Calculated properties

BaAu2Zn2 (I4/mmm) was studied in r2SCAN+SOC, where its formation energy from the elements equals -0.55 eV/atom. Within r2SCAN meta-GGA, Y2IrSi2 (P4/mbm) is found to have a formation energy from the elements of -1.03 eV/atom. VPt2Ga (Fm-3m) was studied in DFT (PBEsol), where its formation energy from the elements equals -0.39 eV/atom. Within HSE06 hybrid DFT, Ti3CoIr2Al6 (Cmmm) is found to have a formation energy from the elements of -0.67 eV/atom. Within PET-OMat-S (machine-learned potential), CrPdFe3Ni (R3m) is found to have a formation energy from the elements of 0.04 eV/atom. Within DFT (PBEsol), V2HfWS8 (Pmm2) (remark: doubtful: it includes the strain energy of another functional's geometry) is found to have a formation energy from the elements of -1.05 eV/atom. Cu2TlAlS4 (I-42m) was studied in r2SCAN meta-GGA, where its formation energy from the elements equals -0.66 eV/atom. Within r2SCAN meta-GGA, Ca2Zn2SeS3 (C2) is found to have a formation energy from the elements of -1.51 eV/atom. Within DFT-LDA, Mo3PtSe8 (R-3) (remark: doubtful: it includes the strain energy of another functional's geometry) is found to have a formation energy from the elements of -0.23 eV/atom. Within DFT-LDA, Au2BrI (P-421m) (remark: doubtful: it includes the strain energy of another functional's geometry) is found to have a formation energy from the elements of -0.20 eV/atom. Sc2ZrN3 (I4/mmm) was studied in rVV10 (remark: doubtful: it includes the strain energy of another functional's geometry), where its formation energy from the elements equals -2.00 eV/atom. Within r2SCAN+SOC, Ag5In (P-6m2) is found to have a formation energy from the elements of 0.03 eV/atom. Within PET-OMAD-S (machine-learned potential), Sb2Ga2PAs3 (Pmm2) is found to have a formation energy from the elements of 0.14 eV/atom. Ag2AlIn (R3m) was studied in HSE06 hybrid DFT (remark: doubtful: it includes the strain energy of another functional's geometry), where its formation energy from the elements equals 0.03 eV/atom. iridium diboride (IrB2) (Pmmn) was studied in PET-MAD-S 1.6 (machine-learned potential), where its formation energy from the elements equals -0.12 eV/atom. Li2GaScO4 (I-4) was studied in HSE06 hybrid DFT, where its formation energy from the elements equals -2.52 eV/atom.